monoclinic TiMgLaN$_3$ (Cc, monoclinic) was studied in r2SCAN, where its volume equals 13 Å³ per atom.

Within r2SCAN, orthorhombic Rh$_2$MgCaO$_5$ (Pmc2$_1$, orthorhombic) is found to have a volume of 11 Å³ per atom.

Within r2SCAN, orthorhombic PtMnGe (Pnma, orthorhombic) is found to have a volume of 16 Å³ per atom.

Within r2SCAN, orthorhombic TaAl$_2$KO$_6$ (Pna2$_1$, orthorhombic) (non-spin-polarized) is found to have a volume of 13 Å³ per atom.

Within r2SCAN, triclinic Ta$_3$FeN$_6$ (P1, triclinic) is found to have a volume of 12 Å³ per atom.

tetragonal Ti$_3$InN$_3$ (P4/nmm, tetragonal) was studied in r²SCAN+rVV10, where its volume equals 12 Å³ per atom.

Hg2ZnS3 (P1) was studied in r²SCAN+rVV10, where its volume equals 22 Å³ per atom.

monoclinic TaZr$_2$Co$_2$N$_5$ (C2/m, monoclinic) was studied in r2SCAN, where its volume equals 11 Å³ per atom.